Calculated properties

At the PBEsol level, the band of the rock of CH2 bonded to two C (mixed with the skeletal bend at Ir bonded to four C and two O; Ir-C stretch of CH bonded to two C and Ir; the 5th highest in wavenumber of 5 such; one mode per cell) at the reacting site after the step O-H* + Ir(EtCp)(cod) → O-Ir(cod)* + EtCpH (cod = 1,5-cyclooctadiene) on α-cristobalite SiO2(101) with 4.9 single silanols per nm² (1.6 nm² cell) (remark: not checked against measurements; another conformer than in r2SCAN+rVV10; the product may have lower forms; less sure, as it couples to atoms that were held; rough, from few k-points) shows an IR intensity per cell summed over both in-plane directions of 1.2 km/mol.